DFT results

[PBE] w-boron nitride [P6_3mc], -1.6% uniaxial strain along [11-20]: calculated bandgap = 5.08 eV; vs experimental value: unstrained BN (phase not stated): band gap = 5.9 eV (298 K)
[LDA] Mg2PtO4 [Imma], -1.5% uniaxial strain along [001]: calculated bandgap = 1.02 eV
[PBE] hafnium germanate [Pmn2_1]: calculated bandgap = 1.86 eV
[r2SCAN] SrZnOTe [Cmcm], on the lattice of SrNiOTe: calculated bandgap = 0.00 eV
[PBEsol] Sc3InAl2N6 [Cm], -1.5% biaxial strain in the (001) plane: calculated bandgap = 1.06 eV
[LDA] Mg2CdPAs [P3m1] (remark: doubtful: the k-points may have missed a band edge, or a crossing of bands): calculated bandgap = 0.40 eV
[LDA] CuPt-ordered Ga2AsSb [R3m], -3% uniaxial strain along [1-100], other dimensions held: calculated bandgap = 0.00 eV; vs experimental value: unstrained GaAs0.5Sb0.5 (alloy, F-43m): band gap = 0.81 eV
[HSE06@PBE] ZnGaAlSe4 [I-4], at 1 GPa: calculated bandgap = 2.96 eV